Calculated properties

1. SnPtSe4 in P-3m1: r2SCAN+D3(BJ) near-Fermi-level density of states (DOS, window half-width ≈ 0.4 eV) 0.093 states/eV per atom
2. ReSTe in No. 119: GGA-PBEsol lattice constant a 7.093 angstrom, unit cell dimension c 10.03 angstrom
3. Hf2ZrS5Se in No. 156: MACE-MPA-0+D3(BJ) (machine-learned potential) elastic constant C44 7.32 GPa, Poisson's ratio (Voigt–Reuss–Hill average) 0.259
4. MoReS3Se in No. 6, free-standing 2D crystal, 2-layer slab: rVV10 near-Fermi-level density of states (DOS, window half-width ≈ 0.2 eV) 0.540 states/eV per atom
5. gray antimony (Sb): DFT-LDA (remark: doubtful) near-Fermi-level density of states (DOS, window half-width ≈ 0.2 eV) 0.070 states/eV per atom
6. zincblende indium(III) nitride: GGA-PBEsol formation energy per atom -0.03 eV atom⁻¹; vs measured: InN (wurtzite, P63mc): formation enthalpy -21 kJ/mol (298 K)
7. (001)-oriented ordered Hf0.5Zr0.5N surface in No. 141, thickness t = 9.1 Å: GGA-PBEsol (remark: doubtful: it includes the strain energy of another functional's geometry) surface energy per unit area 1.76 J/m^2
8. SiGe2N4 in I-42d, neutral N interstitial, 28-atom cell: GGA-PBEsol (remark: doubtful) calculated largest gap near EF 0.894 eV